HSE03 gives tetragonal Ga1 Ir2 Ti1 in P4/mmm a density of states N(E) averaged over approximately EF ± 0.4 eV of 0.328 states/eV per atom.
DFT (r2SCAN) predicts that the Ni_Cu defect in tetragonal Cu1 H2 Ti2 in I4/mmm (1 out of 5) has an average of the 20 shortest interatomic distances from the doping site of 2.903 Å and a relative variation of the volume per atom of -0.803 %.
hybrid DFT (HSE06) predicts that the (010) surface plane of monoclinic Cl1 F2 Na1 Sn1 in P21/m (9.9 Å thick film) has a theoretical electronic band gap of 4.79 eV.
DFT (r2SCAN) predicts that HfZr3Mo2Ge4 in Amm2 has an average nearest-neighbor distance around Zr (CN = 6) of 2.786 Å.